Calculated properties

At the HSE03 level, WP2 (C2/m) shows a density of states within about 0.4 eV of the Fermi level of 0.251 states/eV per atom.
According to r2SCAN, a Lu_{In} center in delafossite AgInO2 (1 in 7) has a lattice constant a of 3.301 Å, a lattice constant c of 18.93 Å, a mean distance from the doped site to its 6 nearest neighbours of 2.220 Å and a change in volume per atom of 0.927 %.
At the sX-LDA level, LaSeS (Cm) shows a computed band gap of 1.83 eV.
At the r2SCAN level, the (110) surface of ScHfCoZn (P4mm) (6.7 Å film) shows a mean distance to the nearest neighbour of 2.687 Å, a distance between the film's outermost nuclei of 4.774 Å and a shortest distance between two atoms of 2.532 Å.
According to vdW-DF, Ca2NiRh3 (R-3m, No. 166) has a density of states within about 0.4 eV of the Fermi level of 0.954 states/eV per atom.
At the HSE06 level, an Au_{Al} center in AlCuTe2 (I-42d, No. 122) (1 in 10) (remark: doubtful) shows a substitution energy of 2.19 eV.
At the LDA level, a neutral Va_{Te} center (site 5 of 5) in Ge3Sb2SeTe5 (Cm, No. 8) (33-atom cell) shows a density of states within about 0.4 eV of the Fermi level of 0.403 states/eV per atom.
At the PBEsol level, AuY3Zn2 (P-3m1, No. 164) shows a density of states within about 0.2 eV of the Fermi level of 0.804 states/eV per atom.
At the r2SCAN level, the (0001) Mo3RbSe3 surface (P6_3/m, No. 176) (6.7 Å film) shows a mean distance to the nearest neighbour of 2.675 Å, a distance between the film's outermost nuclei of 4.585 Å and a shortest distance between two atoms of 2.447 Å.
According to r²SCAN+D3(BJ), SSeSn (Pccm, No. 49) has a lattice constant a of 6.283 Å, a lattice constant b of 9.101 Å, a lattice constant c of 6.535 Å, a density of 4.083 g/cm³, a mean distance to the nearest neighbour of 2.484 Å and a mean distance from Sn to its 4 nearest neighbours of 2.484 Å.
At the r²SCAN+SOC level, the (110) surface of Sc2IrPt (P4/mmm) (6.8 Å film) shows a computed band gap of 0.00 eV.
According to r2SCAN, Al3Ca2Se6 (C2/m, No. 12) has a density of 4.140 g/cm³, a mean distance to the nearest neighbour of 2.639 Å, a lattice constant a of 6.588 Å, a lattice constant b of 11.43 Å, a lattice constant c of 7.123 Å and a β of the conventional cell of 108.3 °.
At the vdW-DF3-opt2 level, a neutral Te_{i} center in Se3Te2Zn5 (R3m, No. 160) (40-atom cell, from the pure elements) (remark: doubtful: it includes the strain energy of another functional's geometry) shows a formation energy of 2.78 eV.
At the HSE06 level, In substituting for Ti in ZrTi2Te6 (P-31m) (1 in 6) (remark: doubtful: it includes the strain energy of another functional's geometry) shows a substitution energy of 2.32 eV.
According to HSE06, the (001) Pd5V2 surface (C2/c, No. 15) (3.5 Å film) has a computed band gap of 0.00 eV.
At the HSE06 level, an In_{Pb} center in PbSe2Sr (P4/mmm, No. 123) (1 in 8) (remark: doubtful) shows a net spin moment of the cell of 0.500 μB and a largest spin moment on one atom of 0.141 μB.
At the r2SCAN level, the (11-20) Mo2Ru3W surface (P-6m2, No. 187) (8.2 Å film) shows a surface energy of 2.77 J/m2.
According to HSE06+D3, a freestanding sheet of HfS3Se3Zr2 (R3, No. 146) (2 layers) has a computed band gap of 1.39 eV.
According to r2SCAN, Ta substituting for W in WSnS4 (Cm) (1 in 6) has a density of states within about 0.4 eV of the Fermi level of 0.302 states/eV per atom.
At the PBEsol level, Al2AsIn3Sb4 (C2, No. 5) shows a computed gap between filled and empty levels of 0.126 eV.
According to PBEsol, La8P8SSe7 (Pm, No. 6) has a computed band gap of 0.45 eV.
At the r2SCAN level, a neutral Va_{O} center (site 1 of 2) in Cd2OS (Cm, No. 8) (32-atom cell, from the pure elements) shows a formation energy of 2.96 eV.
According to r2SCAN, a Zr_{Hf} center in Hf3N8Sc4Ta (R-3m, No. 166) (1 in 6) has a lattice constant a of 6.341 Å, a lattice constant c of 15.61 Å, a mean distance from the doped site to its 6 nearest neighbours of 2.260 Å and a change in volume per atom of 0.264 %.
According to rMS-RPBEl, In substituting for Sc (14-fold site) in Sc3Se (Pnma) (1 in 24) (remark: doubtful: it includes the strain energy of another functional's geometry) has a substitution energy of 0.05 eV.